First-principles data

Formula & Space group & Case & Method & Remark & Formation energy [eV] \\
\hline
LaPd2Al4Si & P4/nmm & neutral Si vacancy, 32-atom cell, from the pure elements & PET-MAD-S 1.6 (machine-learned potential) & - & 2.00 \\
Mg$_4$AlNbO$_8$ & F-43m, No. 216 & neutral Al-site vacancy, 56-atom host supercell, chemical potentials taken from the elemental phases & DFT-HSE06 & doubtful: it includes the strain energy of another functional's geometry & 13.69 \\
LaAlTa2O8 & Cm & neutral Ta vacancy (site 2 of 2), 48-atom cell, from the pure elements & SCAN & doubtful: it includes the strain energy of another functional's geometry & 14.52 \\
Ba$_3$Sc$_2$TaO$_9$ & P-3m1, No. 164 & neutral Ba-site vacancy (site 2 of 2), 30-atom host supercell, chemical potentials taken from the elemental phases & MS-PBEl & doubtful: it includes the strain energy of another functional's geometry & 9.07 \\
TiCoSi & P4/nmm, No. 129 & neutral Co-site vacancy, 24-atom host supercell, chemical potentials taken from the elemental phases & DFT-HSE06 & doubtful: it includes the strain energy of another functional's geometry & 2.03 \\
Ti$_2$HgBr$_4$ & C2/m, No. 12 & neutral antisite Hg on the Ti sublattice, 28-atom host supercell, chemical potentials taken from the elemental phases & PET-OMat-S+D3(BJ) (machine-learned potential) & - & 2.69 \\
Ti2WMoS8 & Pmm2 & neutral S vacancy (next to 2 Mo and 1 Ti), 24-atom cell, from the pure elements & r²SCAN+SOC & doubtful: it includes the strain energy of another functional's geometry & 2.13 \\
Zr$_3$In$_2$Al & P4/mmm, No. 123 & neutral antisite Al on the Zr sublattice (next to 8 In and 4 Zr), 24-atom host supercell, chemical potentials taken from the elemental phases & AM05 & doubtful: it includes the strain energy of another functional's geometry & 0.62 \\
Ca$_2$PtO$_4$ & Cmmm, No. 65 & neutral Ca-site vacancy, 28-atom host supercell, chemical potentials taken from the elemental phases & DFT-r2SCAN & - & 8.13 \\
La$_5$Pd$_2$Au & I4/mcm, No. 140 & neutral La-site vacancy (14-fold site), 32-atom host supercell, chemical potentials taken from the elemental phases & MACE-MPA-0 (machine-learned potential) & - & 0.51 \\
Y$_6$Ge$_2$Se$_3$S & P-1, No. 2 & neutral Se-site vacancy (site 2 of 2), 36-atom host supercell, chemical potentials taken from the elemental phases & DFT-HSE06 & doubtful: it includes the strain energy of another functional's geometry & 4.52 \\
Al$_3$BN$_2$P$_2$ & P3m1, No. 156 & neutral P-site vacancy (3-fold site), 32-atom host supercell, chemical potentials taken from the elemental phases & DFT (LDA) & doubtful: it includes the strain energy of another functional's geometry & 4.23 \\